Task: estimate the r2SCAN result for ordered Al0.5Ga1.5S2Te [Cm, No. 8].
Answer: avg. distance from Ga to its 4 NNs 2.390 Å and avg. distance from Al to its 4 NNs 2.366 Å

Task: estimate the HSE06 result for ordered Al0.375Ga0.625P0.375As0.5Sb0.125 [Pm, No. 6].
Answer: avg. distance from Ga to its 4 NNs 2.452 Å and avg. distance from Al to its 4 NNs 2.455 Å

Task: estimate the r2SCAN result for ordered In0.25Ga0.75As [Amm2, No. 38].
Answer: avg. distance from Ga to its 4 NNs 2.479 Å

Task: estimate the HSE06 result for InGa2Al2P3Sb2 [Cm].
Answer: avg. distance from Ga to its 4 NNs 2.488 Å and avg. distance from In to its 4 NNs 2.701 Å

Q: What does PBEsol give for ordered Al1.5Ga0.5Te3 [P1, No. 1]?
A: The avg. distance from Ga to its 4 NNs is 2.642 Å.

Q: What does r2SCAN give for GaB3N4 [Cm]?
A: The avg. distance from Ga to its 4 NNs is 1.832 Å and the avg. distance from B to its 4 NNs is 1.629 Å.

Task: estimate the r2SCAN result for GaIn2Ag3Te6 [C2, No. 5].
Answer: avg. distance from Ga to its 4 NNs 2.659 Å and avg. distance from In to its 4 NNs 2.833 Å

Q: What does r2SCAN give for InGaPSb [Cm]?
A: The avg. distance from Ga to its 4 NNs is 2.559 Å.